Crystal	Space group	Theory	Result
Ti$_{3}$Zr$_{3}$Ge$_{2}$Si	No. 189	DFT-r2SCAN	V/N 17.9 A^3/atom
PaTlOBr$_{4}$	No. 12	r2SCAN+rVV10	V/N 30.2 A^3/atom
Y$_{3}$TeI$_{7}$	No. 156	r2SCAN+rVV10 shifted to the HSE06 gap	ordinary refractive index at 589 nm 2.35; refractive index along the c axis at 589 nm 2.27
Ni$_{2}$FeTa	No. 123	DFT-r2SCAN	nearest-neighbour spacing d(Ni–Ni) 2.57 angstrom; shortest Ta–Fe distance 2.57 angstrom
HgLaNaF$_{6}$	No. 143	DFT-r2SCAN	La 5d PDOS per atom integrated over occupied states 0.9; normalized first moment of the occupied La 5d projected density of states about the VBM -2.19 eV; La 4f PDOS per atom integrated over occupied states 0.2; normalized first moment of the occupied La 4f projected density of states about the VBM -1.52 eV; Hg 5d PDOS per atom integrated over occupied states 10; normalized first moment of the occupied Hg 5d projected density of states about the VBM -2.93 eV
C$_{8}$H$_{3}$BrS$_{3}$	No. 14	DFT-HSE06	theoretical electronic band gap 3.68 eV
Pd$_{2}$Rb$_{6}$O$_{5}$	No. 8	DFT-r2SCAN	splitting of the top two valence bands 0.12 eV
ZrCa$_{4}$N$_{4}$	No. 2	DFT-r2SCAN	elastic stiffness C11 163 GPa; elastic stiffness C12 53.4 GPa; elastic stiffness C13 64.2 GPa; elastic stiffness C22 173 GPa; elastic stiffness C23 53.8 GPa; elastic stiffness C33 164 GPa